{"formula": "Zr2N", "sg": "P-3m1", "case": "Va_Zr^{0}, 27 atoms per supercell", "xc": "HSE06 hybrid DFT", "density of states within about 0.4 eV of the Fermi level [states/eV per atom]": 0.530}
{"formula": "Hf4C2SiGe(11-20) surface", "sg": "P-6m2", "case": "6.5 Å thick", "xc": "r2SCAN meta-GGA", "remark": "doubtful: the cell's symmetry or starting geometry may have kept it from a lower structure", "mean distance to the nearest neighbour [Å]": 2.227, "distance between the film's outermost nuclei [Å]": 4.985}
{"formula": "AlTi3C", "sg": "C2/m", "case": "As_Al, substitution level 1/7", "xc": "HSE06 hybrid DFT", "density of states within about 0.4 eV of the Fermi level [states/eV per atom]": 0.493}
{"formula": "Ga2TiZr2(100) surface", "sg": "P4/mbm", "case": "3.5 Å thick", "xc": "r2SCAN+D3(BJ)-ATM", "density of states within about 0.2 eV of the Fermi level [states/eV per atom]": 0.789, "spin polarisation near the Fermi level [%]": -2.26, "largest spin moment on one atom [μB]": 1.643}